Simulation summary

Crystal  Space group  System  Method  Remark  Result
SrAg2PbS4  I-42m  +1.5% uniaxial strain along [100]  DFT (PBEsol)  without LO-TO splitting  highest Γ-point phonon frequency 312 cm⁻¹
tetragonal Zr2SiP3  No. 115  -  WC  -  electronic DOS in a window of about ±0.2 eV centered on the Fermi energy 0.264 states/eV per atom
tetragonal CdZn3O4  No. 115  -  r2SCAN+D4  -  CBM effective mass 0.13 m₀
rhombohedral LiAlSn2O6  No. 146  -  rigid-ion Morse (force field)  -  C44 96.38 GPa; Poisson's ratio (Voigt–Reuss–Hill average) 0.246; polycrystalline P-wave velocity 7.199 km/s; transverse elastic wave velocity in the polycrystal 4.179 km/s; Θ_D (elastic) 628.7 K
rhombohedral BaMgAu2  No. 166  -  DFT-LDA  -  enthalpy of formation -0.67 eV atom⁻¹
tetragonal Zn5SeTe4  No. 82  -  r2SCAN+rVV10  -  CBM effective mass 0.11 m₀
L12 Fe3Pt  Pm-3m  -3% biaxial strain in the (111) plane  MACE-MPA-0 (machine-learned potential)  without LO-TO splitting  highest Γ-point phonon frequency 247 cm⁻¹
trigonal AlSiCN  No. 156  +2.4% biaxial strain in (0001), no Poisson relaxation  DFT-LDA  without LO-TO splitting  highest Γ-point phonon frequency 755 cm⁻¹
orthorhombic HfSnSe4  No. 65  -  HSE06 hybrid DFT  -  electronic DOS in a window of about ±0.2 eV centered on the Fermi energy 0.077 states/eV per atom
tetragonal Sc2NbGaC  No. 123  -  HSE06 hybrid DFT  -  C33 367.3 GPa; C44 88.34 GPa; Poisson's ratio (Voigt–Reuss–Hill average) 0.206; polycrystalline P-wave velocity 7.173 km/s; transverse elastic wave velocity in the polycrystal 4.366 km/s; Θ_D (elastic) 561.6 K
MgGa2SnN4  I-42m  -  PET-OMAD-S+D3(BJ) (machine-learned potential)  -  bulk modulus 159 GPa
monoclinic Al4AsSbBi2  No. 10  at a pressure of 1.5 GPa  PET-MAD-S 1.6 (machine-learned potential)  without LO-TO splitting  highest Γ-point phonon frequency 273 cm⁻¹